- orthorhombic Ti$_{2}$NbGe$_{6}$ [C222, orthorhombic], (001) surface plane, 13.5-Å-thick slab: PET-OMAD-S (machine-learned potential) surface energy γ 1.56 J/m2
- tetragonal Sc$_{2}$SnO$_{2}$ [I4/mmm, tetragonal], (100) surface plane, 7.1-Å-thick slab: PBEsol surface energy γ 0.85 J/m2
- B1 gallium monophosphide, (001) surface plane, 5.1-Å-thick slab: PBEsol surface energy γ 0.51 J/m2 [lab value: GaP (zinc-blende, F-43m): surface energy 1.9 J/m² ((110) face)]
- tetragonal neptunium(IV) chloride (NpCl$_{4}$) [I4$_{1}$/amd, tetragonal], (110) surface plane, 8.7-Å-thick slab: PBEsol surface energy γ 0.15 J/m2
- tetragonal IrCoNi$_{2}$Al$_{4}$ [I4mm, tetragonal], (100) surface plane, 4.0-Å-thick slab: r2SCAN surface energy γ 2.11 J/m2
- tetragonal Y$_{5}$Cu$_{4}$Ga [P4/mmm, tetragonal], (110) surface plane, 7.3-Å-thick slab: HSE12s (remark: doubtful: it includes the strain energy of another functional's geometry) surface energy γ 1.16 J/m2
- monoclinic calcium dioxide (CaO$_{2}$) [C2/c, monoclinic], (010) surface plane, 7.1-Å-thick slab: HSE06 surface energy γ 1.28 J/m2
- AgCu3 [R-3m], (11-20) surface, 4.0 Å film: BEEF-vdW (remark: doubtful: it includes the strain energy of another functional's geometry) surface energy γ 1.13 J/m2